formula	space group	case	theory	remark	¹⁷O HFC principal value Aii (lowest in magnitude) [MHz]	intermediate-magnitude principal value of the ¹⁷O hyperfine tensor [MHz]	oxygen-17 hyperfine interaction tensor eigenvalue farthest from zero [MHz]	core-polarization contribution to the ¹⁷O isotropic hyperfine coupling constant [MHz]
alpha-Al2O3	#167	calcium-for-aluminum substitution next to a silicon-for-aluminum substitution (Ca_{Al}–Si_{Al}), charge -1, spin 1/2, about C1 symmetry, nucleus: O with 3 Al at 1.79 to 1.91 Å, 2.3 Å from the atom with the most spin	HSE06	this charge is never the stable one	-76.0	-76.2	-108	7.26